{"formula": "Zr3Ni2CuGa3", "sg": "P-62m", "xc": "r²SCAN", "shear modulus G [GPa]": 58, "elastic modulus (E) [GPa]": 154}
{"formula": "ScAuSi", "sg": "P-6m2, No. 187", "xc": "r²SCAN", "shear modulus G [GPa]": 74, "elastic modulus (E) [GPa]": 185}
{"formula": "sodium hydroxide", "sg": "Cmc21, No. 36", "xc": "PBE", "shear modulus G [GPa]": 15.2, "elastic modulus (E) [GPa]": 39}
{"formula": "RuGaAl", "sg": "P4/nmm", "xc": "r²SCAN", "shear modulus G [GPa]": 126, "elastic modulus (E) [GPa]": 307}